Computed values

| Crystal | Space group | System | Theory | Remark | Result |
|---|---|---|---|---|---|
| Bi₂RuFeLa₆ | R3m | - | HSE | - | density of states within about 0.4 eV of the Fermi level 0.645 states/eV per atom; highest zone-centre vibration of the computed cell 205.6 cm⁻¹ |
| PtNi₈La₂Si | Immm | - | r²SCAN | - | density of states within about 0.4 eV of the Fermi level 0.788 states/eV per atom |
| Pd7PtIn4 | P-1 | - | HSEsol | - | density of states within about 0.4 eV of the Fermi level 0.250 states/eV per atom; energy of mixing from Pd2In and Pt2In in the C2/m structure 2.314 meV/atom |
| face-centered cubic Zn | - | - | HSE | - | density of states within about 0.4 eV of the Fermi level 0.280 states/eV per atom |
| Ni₂Ta | I4/mmm | - | HSE | - | density of states within about 0.4 eV of the Fermi level 0.298 states/eV per atom; highest zone-centre vibration of the computed cell 266.8 cm⁻¹ |
| GaAlPt₂Ge₂ | P4̄m2 | - | r²SCAN | - | density of states within about 0.4 eV of the Fermi level 0.287 states/eV per atom; energy of mixing from PtAlGe and PtGaGe in the F-43m structure 0.081 meV/atom |
| CoIrBaB₂ | I4̄m2 | - | GGA-PBEsol | doubtful: it relaxed to a cell whose proportions differ from the given one's by over 8% | density of states within about 0.4 eV of the Fermi level 0.377 states/eV per atom; highest zone-centre vibration of the computed cell 783.9 cm⁻¹ |
| Ir₂SrGe₂ | Fmmm | - | GGA-PBEsol | - | density of states within about 0.4 eV of the Fermi level 0.292 states/eV per atom |
| La3YSc4Sb4 | I4mm | +5.4% shear strain between [001] and [100] | rev-vdW-DF2 | - | density of states within about 0.4 eV of the Fermi level 1.183 states/eV per atom |
| Zn₄Mn₂MgO₇ | R3m | - | r²SCAN | not the ground state | density of states within about 0.4 eV of the Fermi level 0.065 states/eV per atom; spin polarisation near the Fermi level 88.31 %; largest spin moment on one atom 4.167 μB |
| Cu₄CdCaO₆ | Pmm2 | under biaxial strain of +1.5% in the (100) plane | OFR2 | - | density of states within about 0.4 eV of the Fermi level 0.291 states/eV per atom |
| WSTe | F4̄3m | fixed SnSTe cell | mBEEF | - | density of states within about 0.4 eV of the Fermi level 0.830 states/eV per atom |
| Mo₃TiSi₂C₆ | P3m1 | [0001] axis strained uniaxially by +0.75% | GGA-PBEsol | - | density of states within about 0.4 eV of the Fermi level 0.426 states/eV per atom; energy relative to the unstrained cell 0.708 meV/atom; uniaxial stress, positive in tension 2.315 GPa |
| ScTi2Nb3Mo3Ga3 | Cmm2 | - | GGA-PBEsol | doubtful: it relaxed to a cell whose proportions differ from the given one's by over 8% | density of states within about 0.4 eV of the Fermi level 0.570 states/eV per atom; shear modulus (Hill average) 75.37 GPa; Young's modulus (Hill average) 195.7 GPa; highest zone-centre vibration of the computed cell 289.8 cm⁻¹; energy of mixing from TiNbMoGa and ScNbMoGa in the P4mm structure 5.368 meV/atom; Poisson's ratio (Hill average) 0.298 |
| CuS | P4₂/mmc | - | r²SCAN+D4 | - | density of states within about 0.4 eV of the Fermi level 0.396 states/eV per atom |
| TiSi₅Mo₂Ru₄ | I4/mmm | - | HISS | - | density of states within about 0.4 eV of the Fermi level 0.365 states/eV per atom |
| Ga₂Ru | P4/mmm | - | GAM | - | density of states within about 0.4 eV of the Fermi level 0.427 states/eV per atom |
| ordered AgSe₀.₅S₀.₅ | Cm | - | AM05 | - | density of states within about 0.4 eV of the Fermi level 0.362 states/eV per atom; energy of mixing from AgSe and AgS in the C2/m structure 0.707 meV/atom |
| TaZr₂N₃ | C2/m | - | r²SCAN | - | density of states within about 0.4 eV of the Fermi level 0.358 states/eV per atom; highest zone-centre vibration of the computed cell 560.0 cm⁻¹ |
| VCl₃ | R3̄c | - | AM05 | - | density of states within about 0.4 eV of the Fermi level 0.649 states/eV per atom; spin polarisation near the Fermi level 99.97 %; largest spin moment on one atom 1.752 μB |
| Pb₆S₅ | C2/m | (001) biaxial strain, ε∥ = +2%, ε⊥ = 0 | r²SCAN | - | density of states within about 0.4 eV of the Fermi level 0.148 states/eV per atom; energy relative to the unstrained cell 6.332 meV/atom; mean in-plane stress, positive in tension 1.778 GPa |
| Co₃MoCr₂Ta₆ | Immm | - | r²SCAN+rVV10 | - | density of states within about 0.4 eV of the Fermi level 0.548 states/eV per atom; spin polarisation near the Fermi level 44.06 %; largest spin moment on one atom 1.398 μB |
| AlGa₃Sb₃N | Pmm2 | - | BLYP | - | density of states within about 0.4 eV of the Fermi level 0.140 states/eV per atom |
| Nb₄Hf₂CN₅ | P3m1 | - | HSE | - | density of states within about 0.4 eV of the Fermi level 0.327 states/eV per atom |